{"compound": "InGaZnO4", "space_group": "P2/m", "system": "F on O's site next to Li on Zn's site, with its cations ordered, on the O site with 3 In + 1 Zn neighbours at a mean 2.12 Å, net spin 2 μB at charge +2 and 1 μB at charge +1", "method": "HSE06", "remark": "one charge would lose its carrier to a band; such energies were too low in their lab check", "vertical PL energy, conduction band electron captured by the defect at q = +2 [eV]": 1.92, "vertical valence-band-to-defect transition energy, initial charge +2 [eV]": 1.10}
{"compound": "solid C9H27Ge3P (SMILES [CH3][Ge]([CH3])([CH3])[P]([Ge]([CH3])([CH3])[CH3])[Ge]([CH3])([CH3])[CH3])", "system": "molecular solid, P21/c, 4 f.u. per primitive cell, assumed isostructural with the silicon analogue", "method": "PBE0-D4//rev-vdW-DF2", "remark": "the same calculation in rev-vdW-DF2 missed its lab check on differences between like compounds", "latent heat of sublimation at 298 K [kJ mol⁻¹]": 81.6}
{"compound": "cubic BAs", "space_group": "F-43m", "system": "As on B's site next to C on As's site, charge -1, C3v symmetry, local vibrational mode: the 2nd highest of 4, mostly of atoms other than the defect's C, 2-fold degenerate, in a phonon gap", "method": "r²SCAN", "remark": "the cell may be too small; may depend on the cell's size and k-points", "normalized kinetic energy distribution (KED) weight of the B atom contributing 4th most to the mode out of 4 nearby": 0.05}
{"compound": "C on Si's site with added F near the interface of nitrided SiO2 on the polar faces of 4H-SiC", "system": "d = 0.7 Å into 4H-SiC, interface 1, 4H-SiC (0001) (Si face)/nitrided SiO2", "method": "TASK", "remark": "one site in one model; the same calculation in HSE06 missed its lab check", "E(+1/-1) − E_V in terms of the 4H-SiC valence band edge [eV]": 1.09}
{"compound": "parallel bilayer of CdI2-type CaBr2 midway between AbC AbC and AbC BcA stacking", "system": "anion positions in capital letters, lowest atomic plane first", "method": "rev-vdW-DF2", "remark": "not checked against measurements; sensitive to the choice of valence shells", "interlayer sliding energy measured from the AbC AbC registry [meV per unit cell]": 13.95, "van der Waals gap (distance between facing atomic planes) [Å]": 3.291}
{"compound": "CuCl(110)", "system": "top Cu atom (originally bonded to 3 Cl) carrying 1 CH3CN, 1.60 nm² cell", "method": "r²SCAN+rVV10", "remark": "the whole slab distorted, so it may not be the real surface", "Cu Bader charge [e]": 0.74, "net Bader charge of all ligands [e]": -0.01, "outward shift of the Cu atom [Å]": 0.73, "minimum bond length of the Cu atom to the surface [Å]": 2.32, "number of bonds anchoring the copper atom to the surface that remain": 3}
{"compound": "cadmium-doped GaAlAs2 (P-4m2) containing 6.8×10²⁰ cm⁻³ of substitutional Cd_Al (6.25% of that sublattice)", "system": "ordered alloy, neutral dopants in a periodic supercell, undoped r2SCAN lattice parameters, without SOC", "method": "TASK on r²SCAN geometries", "remark": "the same calculation in HSE06 missed its lab check", "optical m* for p-type carriers [m0]": 0.511, "ħω_p [eV]": 1.36}
{"compound": "Al(C2H5)3* dissociation to Al(C2H5)2* and C2H5* on the Al-terminated Al3Ti(110) surface at a precoverage of 17.9 Ti nm⁻²", "system": "1.4 nm² surface supercell", "method": "harmonic transition-state theory on rev-vdW-DF2", "remark": "this method missed its lab check on clean surfaces' barriers; the program warned about an electronic state; an adsorbed state may be short-lived; it may split as it lands; no saddle, and the path may rise further; may be too fast, as any rise to the separated fragments isn't counted", "log10 of the rate constant of the forward reaction in s⁻¹ at 200 °C": 12.5, "log10 of the rate constant of the forward reaction in s⁻¹ at 300 °C": 12.5, "log10 of the rate constant of the forward reaction in s⁻¹ at 400 °C": 12.5}